a-In-Zn-O (cation ratio In:Zn = 1:1), O atom (bonded to 3 In and 1 Zn; 3.03 Å from the defect) at an O vacancy holding one H (charge -1; as H on metal; the missing O was bonded to 3 In and 1 Zn; nearest metals In at 1.7 Å, In at 2.3 Å, In at 2.5 Å, In at 2.5 Å and Zn at 3.5 Å) | LAK on r2SCAN geometries (remark: such values missed their lab check; a learned potential made the glass; it may ionize in a larger cell; metals trap two of the electrons, and in HSE06 such forms are almost never as stable as charge +1) | C_Q(¹⁷O): 3.87 MHz
polar orthorhombic Hf0.5Zr0.5O2 (space group Pca2_1) with 12.5% of the cations replaced by Nb and 6.25% of the anions replaced by N, cell and ions relaxed to zero stress, single Hf14Zr14Nb4O60N4 SQS cell, single-domain state, 1 along the long axis, 3 along P measured from the fluorite phase | HSE06 hybrid DFT (remark: not checked against measurements) | piezoelectric strain constant d33: -1.0 pm/V | piezoelectric strain constant d31: -6.1 pm/V | piezoelectric strain constant d32: -2.3 pm/V | piezoelectric strain constant d15: -5.5 pm/V | piezoelectric strain constant d24: 7.6 pm/V | film piezoelectric modulus d33,f under substrate clamping, along c: -3.18 pm/V